Zn$_{5}$CdTe$_{6}$ (R3m)
functional: PBEsol
Θ$_{D}$ (elastic): 209.8 K

beryllium telluride (BeTe) (Cmc2$_{1}$)
functional: r2SCAN
Θ$_{D}$ (elastic): 337.8 K

Ca$_{6}$Si$_{2}$SO (C2/m)
functional: MACE-MPA-0 (machine-learned potential)
Θ$_{D}$ (elastic): 357.2 K

ScK$_{2}$SbTe$_{2}$S$_{2}$ (P2/m)
functional: SevenNet-0+D3(BJ) (machine-learned potential)
Θ$_{D}$ (elastic): 202.9 K

CsLaTe2 (R-3m)
functional: PBEsol
Θ$_{D}$ (elastic): 158.3 K

Tl$_{2}$Zn$_{5}$S$_{8}$ (I$\bar{4}$m2)
functional: PBEsol
Θ$_{D}$ (elastic): 266.9 K

CaRbH$_{2}$F (P4/mmm)
functional: PBEsol
Θ$_{D}$ (elastic): 364.1 K

Sr3LaO4 (C2/m)
functional: MACE-MPA-0 (machine-learned potential)
Θ$_{D}$ (elastic): 366.6 K

ScInNa$_{2}$S$_{4}$ (P$\bar{3}$m1)
functional: PBEsol
Θ$_{D}$ (elastic): 349.2 K

Ti$_{2}$NbC$_{2}$N (Amm2)
functional: PBEsol
Θ$_{D}$ (elastic): 588.8 K

IrMoGe (F$\bar{4}$3m)
functional: PBEsol
Θ$_{D}$ (elastic): 299.0 K

Al$_{2}$PtFe (P4/mmm)
functional: PBEsol
Θ$_{D}$ (elastic): 437.1 K

Sn2OFI (Cmme)
functional: PBEsol
Θ$_{D}$ (elastic): 209.3 K
direction-averaged hole mass m$_{h}$ (harmonic mean): 1.129 m0

ZnAlAsS (R3m)
functional: PBEsol
Θ$_{D}$ (elastic): 368.8 K

ordered Na$_{0.5}$Li$_{0.5}$BeP (P$\bar{3}$m1)
functional: PBEsol
Θ$_{D}$ (elastic): 613.9 K

ordered Ag$_{2}$PbSTe$_{1.5}$Se$_{0.5}$ (P1)
functional: r2SCAN
Θ$_{D}$ (elastic): 130.9 K

PtSn3S8 (R-3m)
functional: PBEsol
Θ$_{D}$ (elastic): 279.3 K

PbZn$_{2}$SeS$_{3}$ (Cm)
functional: PBEsol
Θ$_{D}$ (elastic): 227.6 K

ordered Mg$_{0.5}$Hg$_{0.5}$SiAs$_{2}$ (I$\bar{4}$)
functional: PBEsol
Θ$_{D}$ (elastic): 278.3 K

CdKSbI$_{5}$Br (P1)
functional: r2SCAN
Θ$_{D}$ (elastic): 101.8 K

CaSrNCl (R$\bar{3}$m)
functional: PET-MAD-S 1.6 (machine-learned potential)
Θ$_{D}$ (elastic): 390.0 K

ordered Sc$_{0.5}$In$_{0.125}$Al$_{0.375}$N (R3m)
functional: PBEsol
Θ$_{D}$ (elastic): 848.3 K

Cd$_{5}$OSe$_{4}$ (I$\bar{4}$m2)
functional: LDA
Θ$_{D}$ (elastic): 179.1 K

PtScF$_{6}$ (P$\bar{1}$)
functional: PBEsol
Θ$_{D}$ (elastic): 255.4 K

PtZrGe (P6$_{3}$mc)
functional: PET-OMat-S (machine-learned potential)
Θ$_{D}$ (elastic): 290.8 K

Pt$_{3}$Nb$_{2}$ (Immm)
functional: PBEsol
Θ$_{D}$ (elastic): 353.7 K

BaSrCdP2 (Cmc21)
functional: PBE0
Θ$_{D}$ (elastic): 269.0 K

Ge$_{3}$C (R$\bar{3}$m)
functional: PBEsol
Θ$_{D}$ (elastic): 411.6 K

Na3Ag2AuF6 (C2/m)
functional: PET-MAD-S 1.6 (machine-learned potential)
Θ$_{D}$ (elastic): 158.6 K

SrB$_{2}$ZrS$_{3}$O$_{3}$ (P1)
functional: PBEsol
Θ$_{D}$ (elastic): 376.0 K

Al4P2AsSb (I-4)
functional: PET-OMat-S (machine-learned potential)
Θ$_{D}$ (elastic): 400.2 K

AlGaNP (Cc)
functional: PET-OMat-S (machine-learned potential)
Θ$_{D}$ (elastic): 561.9 K